First-principles data

(010) In2S3 surface [No. 70], slab thickness = 10.7 Å by r²SCAN => ionization potential 6.2 eV
Pb4CdS3Se2 [I4mm], (100) surface, 8.4 Å film by TASK => ionization potential 4.8 eV
MnSn4Te5 [I4], (110) surface, 20.7 Å film by r2SCAN+rVV10 (remark: not the ground state) => ionization potential 4.3 eV
(101) CoIn2 surface [No. 140], slab thickness = 4.2 Å by TASK => ionization potential 3.9 eV
In3GaTeSe3 [Pm], sheet, 1 layer by r2SCAN+rVV10 (remark: doubtful) => ionization potential 5.9 eV
(110) SnGe3 surface [No. 25], slab thickness 10.6 Å, H-passivated by DFT-LDA => ionization potential 4.4 eV
VOCl [No. 59], 2D sheet, 2-layer stack by r2SCAN+D3(BJ) => ionization potential 5.7 eV
AcHO2 [P21], (100) surface, 17.0 Å film by rMGGAC => ionization potential 4.6 eV
(010) CaHOF surface [No. 31], slab thickness = 11.1 Å by HSE => ionization potential 7.9 eV
(100) AuTlS2 surface [No. 127], slab thickness = 7.4 Å by HSE => ionization potential 5.8 eV
InGaS2 [P21/m], (010) surface, 7.3 Å film by vdW-DF3-opt1 => ionization potential 5.4 eV
Rb2NaRhF6 [Fm-3m], (110) surface, 6.0 Å film by DFT-LDA => ionization potential 4.7 eV
(010) KHO surface [No. 14], slab thickness = 7.9 Å by r2SCAN+rVV10 => ionization potential 4.3 eV
YAlO3 [Pmc21], (110) surface, 11.8 Å film by HSE => ionization potential 7.0 eV
(010) LaBiO2Se surface [No. 11], slab thickness = 6.1 Å by GGA-PBEsol => ionization potential 4.3 eV
ScTeI [No. 156], 2D sheet, 2-layer stack by HSE06+D3(BJ) (remark: doubtful) => ionization potential 4.6 eV